Q: What does PBE0@PBE give for BiAlO3 in R3m (+3% biaxial strain in the (0001) plane)?
A: The calculated smallest valence-to-conduction band gap at the same k-point is 4.888 eV.